aqueous deprotonation reaction [Mn(C6H5O2)(H2O)4]⁺ → [Mn(C6H4O2)(H2O)4] + H⁺, ligand, in any protonation state: catecholate
functional: PBE0-D3(BJ)/SMD//B3LYP-D4 with no outer waters and a literature proton hydration energy
remark: the same calculation in ωB97M-V/SMD missed its lab check; the method's mean absolute error on like measurements is 4.1 log units
pKa at 25 °C: 9.7

[Ga(C3H4N2)2(H2O)4]³⁺(aq) ⇌ [Ga(C3H4N2)2(OH)(H2O)3]²⁺(aq) + H⁺(aq), ligand, in any protonation state: pyrazole
functional: LC-ωPBE-D3(BJ)/SMD//B3LYP-D4 with no outer waters and a literature proton hydration energy
remark: the same calculation in ωB97M-V/SMD missed its lab check; the method's mean absolute error on like measurements is 4.1 log units
pKa at 25 °C: -0.5

the aqueous equilibrium [Pd(C2H3O2)(H2O)3]⁺ ⇌ [Pd(C2H3O2)(OH)(H2O)2] + H⁺, ligand, in any protonation state: acetate
functional: ωB97M-V/SMD//B3LYP-D4 with no outer waters and a literature proton hydration energy
remark: this method missed its lab check; the method's mean absolute error on like measurements is 4.1 log units
pKa at 25 °C: 1.6
standard Gibbs energy of reaction at 25 °C: 9.4 kJ/mol

the aqueous equilibrium [Pb(C4H5O6)(H2O)3]⁺ ⇌ [Pb(C4H4O6)(H2O)2] + H2O + H⁺, ligand, in any protonation state: L-tartrate
functional: ωB97M-V/SMD//B3LYP-D4 with 12 explicit outer waters
remark: this method missed its lab check; the method's mean absolute error on like measurements is 1.6 log units
pKa at 25 °C: -0.6
standard Gibbs energy of reaction at 25 °C: -3.4 kJ/mol

reaction [Mg(C3H2O4)(H2O)4](aq) ⇌ [Mg(C3H2O4)(OH)(H2O)3]⁻(aq) + H⁺(aq), ligand, in any protonation state: malonate
functional: r²SCAN-D4/SMD//B3LYP-D4 with 12 explicit outer waters
remark: the same calculation in ωB97M-V/SMD missed its lab check; the method's mean absolute error on like measurements is 2.6 log units
pKa at 25 °C: 7.5

the aqueous equilibrium [Co(C4H5O6)(H2O)4]²⁺ ⇌ [Co(C4H4O6)(H2O)4]⁺ + H⁺, ligand, in any protonation state: L-tartrate
functional: LC-ωPBE-D3(BJ)/SMD//B3LYP-D4 with no outer waters and a literature proton hydration energy
remark: the same calculation in ωB97M-V/SMD missed its lab check; the method's mean absolute error on like measurements is 4.1 log units
pKa at 25 °C: -6.5

acid dissociation [Y(H2PO4)(H2O)7]²⁺ ⇌ [Y(HPO4)(H2O)7]⁺ + H⁺ in water, ligand, in any protonation state: phosphate
functional: ωB97M-V/SMD//B3LYP-D4 with 12 explicit outer waters
remark: this method missed its lab check; the method's mean absolute error on like measurements is 1.6 log units
pKa at 25 °C: 0.8
standard Gibbs energy of reaction at 25 °C: 4.8 kJ/mol

acid dissociation [Ce(C2HO4)(H2O)7]²⁺ ⇌ [Ce(C2O4)(H2O)7]⁺ + H⁺ in water, ligand, in any protonation state: oxalate
functional: LC-ωPBE-D3(BJ)/SMD//B3LYP-D4 with no outer waters and a literature proton hydration energy
remark: the same calculation in ωB97M-V/SMD missed its lab check; the method's mean absolute error on like measurements is 4.1 log units
pKa at 25 °C: 0.4

[Hg(C3H3O4)(H2O)4]⁺ = [Hg(C3H3O4)(OH)(H2O)2] + H2O + H⁺ (aqueous), ligand, in any protonation state: malonate
functional: PBE0-D3(BJ)/SMD//B3LYP-D4 with no outer waters and a literature proton hydration energy
remark: the same calculation in ωB97M-V/SMD missed its lab check; the method's mean absolute error on like measurements is 4.1 log units
pKa at 25 °C: -1.8

the aqueous equilibrium [Y(C6H5O2)(H2O)6]²⁺ ⇌ [Y(C6H4O2)(H2O)6]⁺ + H⁺, ligand, in any protonation state: catecholate
functional: PBE0-D3(BJ)/SMD//B3LYP-D4 with 12 explicit outer waters
remark: the same calculation in ωB97M-V/SMD missed its lab check; the method's mean absolute error on like measurements is 2.2 log units
pKa at 25 °C: 3.7

acid dissociation [Ag(C2H3O2)(H2O)2] ⇌ [Ag(C2H3O2)(OH)]⁻ + H2O + H⁺ in aqueous solution, ligand, in any protonation state: acetate
functional: r²SCAN-D4/SMD//B3LYP-D4 with no outer waters and a literature proton hydration energy
remark: the same calculation in ωB97M-V/SMD missed its lab check; the method's mean absolute error on like measurements is 4.0 log units
pKa at 25 °C: 9.2

aqueous equilibrium [Pb(C2H5O7P2)(H2O)3]⁻ ⇌ [Pb(C2H4O7P2)(H2O)]²⁻ + 2 H2O + H⁺, ligand, in any protonation state: 1-hydroxyethane-1,1-diphosphonate
functional: ωB97M-V/SMD//B3LYP-D4 with 12 explicit outer waters
remark: this method missed its lab check; the method's mean absolute error on like measurements is 1.6 log units
pKa at 25 °C: 3.5
standard Gibbs energy of reaction at 25 °C: 20.1 kJ/mol

the aqueous equilibrium [Cd(C6H6O7)(H2O)3] + 2 H2O ⇌ [Cd(C6H5O7)(H2O)5]⁻ + H⁺, ligand, in any protonation state: citrate
functional: PBE0-D3(BJ)/SMD//B3LYP-D4 with no outer waters and a literature proton hydration energy
remark: the same calculation in ωB97M-V/SMD missed its lab check; the method's mean absolute error on like measurements is 4.1 log units
pKa at 25 °C: 9.3

reaction [As(H3SiO4)(OH)2](aq) ⇌ [As(H2SiO4)(OH)2]⁻(aq) + H⁺(aq), ligand, in any protonation state: silicate
functional: DLPNO-CCSD(T)/CBS//B3LYP-D4 plus ωB97M-V/SMD solvation with no outer waters and a literature proton hydration energy
remark: the same calculation in ωB97M-V/SMD missed its lab check; the method's mean absolute error on like measurements is 4.4 log units
pKa at 25 °C: 12.7

[La(C6H6O7)(H2O)7]⁺ = [La(C6H5O7)(H2O)6] + H2O + H⁺ (aqueous), ligand, in any protonation state: citrate
functional: ωB97M-V/SMD//B3LYP-D4 with no outer waters and a literature proton hydration energy
remark: this method missed its lab check; the method's mean absolute error on like measurements is 4.1 log units
pKa at 25 °C: 0.5
standard Gibbs energy of reaction at 25 °C: 2.7 kJ/mol

acid dissociation [Sn(C3H2O4)(H2O)2] ⇌ [Sn(C3H2O4)(OH)]⁻ + H2O + H⁺ in aqueous solution, ligand, in any protonation state: malonate
functional: r²SCAN-D4/SMD//B3LYP-D4 with 12 explicit outer waters
remark: the same calculation in ωB97M-V/SMD missed its lab check; the method's mean absolute error on like measurements is 2.6 log units
pKa at 25 °C: 4.9